Computed values

Within PET-OMat-S (machine-learned potential), Sn₃Se₂Te (P-3m1) is found to have an E_f of -0.39 eV per atom.
ordered Ta₀.₂₅Nb₀.₇₅Bi (C2) was studied in DFT-PBE (remark: doubtful: it includes the strain energy of another functional's geometry), where its E_f equals 0.39 eV per atom.
GeSiN2O (P1) (P1 order with 52% unlike pairs) was studied in PW91 (remark: doubtful: it includes the strain energy of another functional's geometry), where its E_f equals -1.01 eV per atom.
RuNiGe2 (Pmc21) was studied in PET-OMat-S (machine-learned potential), where its E_f equals -0.26 eV per atom.
YAlSe3 (R-3c) was studied in DFT-PBEsol, where its E_f equals -1.19 eV per atom.
Within PET-OMat-S (machine-learned potential), Hf2S3Se (P3m1) (remark: doubtful: it includes the strain energy of another functional's geometry) is found to have an E_f of -1.51 eV per atom.
Within WC, CuAu-ordered In₀.₅Ga₀.₅Sb is found to have an E_f of -0.09 eV per atom.
Within DFT-PBEsol, Y2Ga2AlN5 (R-3m) is found to have an E_f of -0.95 eV per atom.
Within DFT-PBEsol, TiWSi4 (Amm2) is found to have an E_f of -0.32 eV per atom.
Within DFT-PBEsol, Ta₅Ge₃ (P6₃/mcm) is found to have an E_f of -0.34 eV per atom.
Within RPBE, Ni₃Cu₃Sn₂ (Pmm2) (remark: doubtful: it includes the strain energy of another functional's geometry) is found to have an E_f of 0.00 eV per atom.
Within MACE-MPA-0 (machine-learned potential), Ni₃AgBi (P-6m2) is found to have an E_f of 0.31 eV per atom.
ordered Sn₀.₂₅Ge₁.₇₅Pb (Cm) was studied in DFT (LDA), where its E_f equals 0.19 eV per atom.
Within PET-OMAD-S (machine-learned potential), In₅BN₆ (P3m1) is found to have an E_f of 0.10 eV per atom.
Within DFT-PBEsol, Fe₃Pd (P-3m1) is found to have an E_f of 0.18 eV per atom.
Within DFT-PBEsol, NaAgHgTe₂ (P-4m2) is found to have an E_f of -0.26 eV per atom.
R-niobium(V) oxide was studied in PBE+D3(BJ), where its E_f equals -2.68 eV per atom. Experimentally, Nb2O5 (high-temperature form, P2/m) has a formation enthalpy of -454 kcal/mol, or -2.812 eV/atom (298 K).
Within DFT (r2SCAN), stannite-type CuZn₂GaSe₄ is found to have an E_f of -0.71 eV per atom.
Within DFT-PBE, Pb₂ZrSnO₆ (Pmm2) (remark: doubtful: it includes the strain energy of another functional's geometry) is found to have an E_f of -1.85 eV per atom.
Tl2HCl (P4/mbm) was studied in DFT-PBE, where its E_f equals -0.27 eV per atom.
ordered ZnGe₀.₂₅Si₀.₇₅Sb₂ (P-4) was studied in DFT-PBE, where its E_f equals 0.02 eV per atom.
Within PET-MAD-S 1.6 (machine-learned potential), AlCu (Fd-3m) is found to have an E_f of -0.07 eV per atom. In experiments on AlCu (C2/m), the formation enthalpy is -9.8 kcal/mol (298 K).
MgCdSnO₃ (P3m1) was studied in DFT-PBEsol, where its E_f equals -1.52 eV per atom.
Within MS2, CoNi₂Fe (I-4m2) (remark: doubtful: it includes the strain energy of another functional's geometry) is found to have an E_f of -0.06 eV per atom.